Simulation summary

[SOGGA] Y6C2NTe3 [C2/m], (010) surface, 11.3 Å film: E_vac − EF = 3.2 eV
[WC] C54 titanium digermanide [Fddd, No. 70], (010) surface, 10.7 Å slab: E_vac − EF = 4.6 eV
[WC] TiCu2 [Cmcm], (100) surface, 15.7 Å film: E_vac − EF = 4.8 eV
[HSE03+SOC] Nb2AgF12, sheet: E_vac − EF = 9.0 eV
[HSE06 hybrid DFT] Sc2SbTe [R-3m], (11-20) surface, 8.2 Å film: E_vac − EF = 3.6 eV
[r2SCAN+D3(BJ)] L21 AlCu2Ti, (110) surface, 8.4 Å slab: E_vac − EF = 4.6 eV
[r2SCAN+SOC] MoW2TaP4 [P-6m2, No. 187], (11-20) surface, 4.8 Å slab: E_vac − EF = 4.6 eV
[GGA-PBEsol] Pd4TaMg3 [P4/mmm, No. 123], (110) surface, 4.1 Å slab: E_vac − EF = 4.1 eV
[HSE06 hybrid DFT] Al3NiNb2 [P63/mmc, No. 194], (10-10) surface, 8.9 Å slab: E_vac − EF = 4.1 eV
[r2SCAN+D3(BJ)] hafnium mononitride (HfN) [P63/mmc, No. 194], (10-10) surface, 5.4 Å slab: E_vac − EF = 4.0 eV; vs lab value: HfN (Fm-3m): work function = 3.7 eV
[SOGGA] Ir6TiMg5, (001)-oriented slab, ~13 Å thick ({110} of the parent cubic lattice): E_vac − EF = 4.1 eV
[WC] InFeHf2 [P4/mmm, No. 123], (110) surface, 8.6 Å slab: E_vac − EF = 3.9 eV
[r2SCAN meta-GGA] Al2Fe3Ge [P63/mmc, No. 194], (10-10) surface, 4.2 Å slab: E_vac − EF = 4.4 eV
[BEEF-vdW] Mg4La5Al [P4/mmm], (110) surface, 10.9 Å film: E_vac − EF = 3.3 eV
[GGA-PBEsol] ordered Hf0.8Ti0.2N [I4/m, No. 87], (110) surface, 19.9 Å slab: E_vac − EF = 2.8 eV
[r2SCAN meta-GGA] Ru2Mo [C2/m, No. 12], (110) surface, 5.2 Å slab: E_vac − EF = 4.5 eV
[SOGGA] Ni4Ta3 [I4/mmm, No. 139], (100) surface, 4.7 Å slab: E_vac − EF = 4.2 eV
[rMS-RPBEl] W2IrRh [I4/mmm], (100) surface, 5.8 Å film: E_vac − EF = 4.6 eV
[HSE06 hybrid DFT] AlAg [C2/m, No. 12], (100) surface, 4.1 Å slab: E_vac − EF = 4.3 eV
[vdW-DF-cx] RuPt8 [I4/mmm], (110) surface, 11.7 Å film: E_vac − EF = 5.6 eV
[r2SCAN+SOC] IrHfGe [P63mc, No. 186], (10-10) surface, 11.0 Å slab (remark: doubtful: the cells may differ in a second way, such as a distortion that only some of them made, so their differences needn't come from the stated change): E_vac − EF = 4.8 eV
[r2SCAN meta-GGA] PtRh3 [P4/mmm, No. 123], (110) surface, 3.8 Å slab: E_vac − EF = 5.5 eV
[GGA-PBEsol] EuGa4 [I4/mmm], (100) surface, 4.3 Å film: E_vac − EF = 4.2 eV
[HSE06 hybrid DFT] Ga2VZr6, (10-10)-oriented slab, ~13 Å thick, indexed on the ordered crystal's axes: E_vac − EF = 3.6 eV